MoNb₂S₈W [#25]; PBE+D3(BJ); volume 18.1 Å³ per atom
Ti4WCN4 [Imm2]; DFT (PBE); density of states within about 0.2 eV of the Fermi level 0.451 states/eV per atom
Be₃Cu [#12], (010) plane strained biaxially by -2%; DFT-LDA; lattice constant a 7.695 Å; lattice constant b 2.730 Å; lattice constant c 6.966 Å; density 4.544 g/cm³; mean distance to the nearest neighbour 2.185 Å; shortest distance from Cu to its first shell of neighbours 2.225 Å
AlBN₂ [#115]; HSE06@PBE; theoretical smallest direct gap 4.436 eV